When one H atom captured in an O vacancy in a-InWZnO_x (In:W:Zn = 3:1:2) (mean over sites, Fermi level at the conduction band minimum, against ½O2 and ½H2) is calculated with HSE06 (remark: a learned potential made the glass; not checked against measurements; single trapped electrons weren't searched, and may be lower in hybrids; at some sites another trap is over 1 eV lower), the energy required to form the defect in charge state -1 is 3.63 eV.

When SiH(NMe2)3 adsorbed on hydroxylated β-Ga2O3(010), with 5.8 terminal OH and 5.8 bridging OH per nm² (coverage 0.73 per nm², intact) is calculated with HSE06-D3//r²SCAN+rVV10 (remark: not checked against measurements), the binding energy to the surface (negative if bound) is -0.97 eV.

We ran transition-state theory on RPBE//r²SCAN+rVV10 on the reaction O-SiMe2(OMe)* + O3 → O-SiMe(OMe)(OOOMe)* (oxidant's insertion; following O-H* + SiMe2(OMe)2 → O-SiMe2(OMe)* + MeOH; the grafted Si is bonded to one O of the surface) on α-cristobalite SiO2(101) with 4.9 single silanols per nm² (1.63 nm² cell) (remark: not checked against measurements; a lower path may exist; one determinant describes ozone poorly) and found that its log10 r (r in s⁻¹ per free site), from the gas phase at 1 Torr and 100 °C is -15.3, its log10 r (r in s⁻¹ per free site), from the gas phase at 1 Torr and 200 °C is -11.7, its log10 r (r in s⁻¹ per free site), from the gas phase at 1 Torr and 300 °C is -9.2 and its log10 r (r in s⁻¹ per free site), from the gas phase at 1 Torr and 400 °C is -7.5.

When a neutral Sb atom on Si's site in hydrogen-covered Si(001) with a (2×1) reconstruction (2.36 nm² cell) is calculated with HSE06-D3(BJ)//r²SCAN+rVV10 (remark: its electronic state is in doubt; its k-points omit Γ, so the gap may be too wide), the theoretical slab gap (with surface states) for Sb in the second atomic layer is 0.20 eV, the top of the occupied states of the slab with Sb in the second atomic layer, relative to vacuum is -3.60 eV and the E_LUMO of the slab with Sb in the second atomic layer, referenced to the vacuum level is -3.40 eV.